Computed values

Within r2SCAN+rVV10, C4H8BrNO2 (P2_12_12_1) is found to have an electron density of states mass of 6.8 m_e, an effective density of conduction states at 300 K of 4.4e+20 per cm³, a distance to the next conduction band of 0.00 eV, a hole mass of 10 m_e, a hole density of states mass of 9.7 m_e and an effective density of valence states at 300 K of 7.6e+20 per cm³.